Simulation summary

## GaAlSeS in P-3m1, 2D sheet, 1 layer
rVV10 results
energy of cleavage: 0.31 J/m²

## 1T-ZrTe2 in P-3m1, Sr_Zr defect, 1 in 9
HSE12 results
remark: doubtful
DOS near EF (about ±0.4 eV): 0.214 states/eV per atom

## Na2LaSbTe3S in Pm
r²SCAN results
remark: doubtful
CBM effective mass: 0.28 m₀

## Ba2PdPH in P21/m, (010) surface, 8.8 Å film
LDA results
remark: doubtful: it includes the strain energy of another functional's geometry
surface energy per unit area: 0.70 J/m²

## 9R-BaRuO3 in R-3m, Se substituting for O (site 1 of 2), 1 in 18
MACE-MPA-0 (machine-learned potential) results
energy of substitution: 3.42 eV

## (311) Cu3Au-type VIr3 surface, 4.6 Å film
MACE-MPA-0 (machine-learned potential) results
surface energy per unit area: 2.91 J/m²

## Sc2Pt5Zn intermetallic in Pbam, (100) face, 5.6 Å film
PBEsol results
surface energy per unit area: 2.15 J/m²

## cadmium zirconium fluoride (CdZrF6) in Fm-3m, (001) face, 12.7 Å film
WC results
theoretical band gap: 5.37 eV

## tantalum molybdenum silicide (Ta2MoSi2) in P4/mbm
r2SCAN+SOC results
DOS near EF (about ±0.2 eV): 0.524 states/eV per atom

## Co5Ga4Al in P4/mmm
HSE06 results
DOS near EF (about ±0.2 eV): 0.251 states/eV per atom

## In3GaScAlP6 in C2
r²SCAN results
hole effective mass mh* harmonically averaged over directions: 0.448 m₀
median optical transition energy: 4.273 eV
mixing energy relative to In3GaAl2P6 and In3GaSc2P6 in the C222 structure: 1.798 meV/atom

## CaRuO3 in Pnma
PBEsol results
remark: doubtful
ΔHf: -1.91 eV/atom

## yttrium scandium indium nitride (Y2ScInN4) in Pmm2, (110) face, 8.4 Å film
PBEsol results
surface energy per unit area: 2.17 J/m²

## FeAsSe in P21/c, (110) surface, 11.8 Å film
r2SCAN+rVV10 results
remark: doubtful: it includes the strain energy of another functional's geometry
surface energy per unit area: 1.49 J/m²

## SrPbCdO2Cl2 in Cm, Se_Cl defect (next to 2 Cd and 2 Sr), 1 in 8
PBEsol results
energy of substitution: 2.55 eV

## SrCa5Zn6 intermetallic in Cmmm, (010) face, 7.8 Å film
rev-vdW-DF2 results
DOS near EF (about ±0.2 eV): 0.900 states/eV per atom

## Sc4AgAuHgAl in C2/m
HSE06 results
theoretical band gap: 0.00 eV

## (100) GeSiCSn surface in Pmm2, 16.2 Å film
LDA results
remark: doubtful: it includes the strain energy of another functional's geometry
surface energy per unit area: 0.68 J/m²

## zinc-blende InSb in F-43m, Pd_In defect, 1 in 16
r²SCAN results
cell length a: 6.514 Å
mean dopant–neighbour distance over the 4 closest atoms: 2.596 Å
relative variation of the volume per atom: -1.975 %

## Pd4Au2Cu5 intermetallic in C2/m, (100) face, 6.4 Å film
HSE06 results
theoretical band gap: 0.00 eV

## YSc6Se7S in Pmm2, far pair
HSE06 results
DOS near EF (about ±0.4 eV): 0.337 states/eV per atom

## Sc2Ni3Zn intermetallic in P6_3/mmc
r²SCAN results
ΔHf: -0.49 eV/atom

## RbKH2I4 in I422
MACE-MPA-0 (machine-learned potential) results
V/N: 38.0 Å^3/atom

## zinc titanium oxide (Zn2TiO4) in P4_322, Co_Zn defect (6-fold site), 1 in 8
AK13 results
net spin magnetic moment per cell: 3 μB
largest local spin magnetic moment μ_spin: 2.676 μB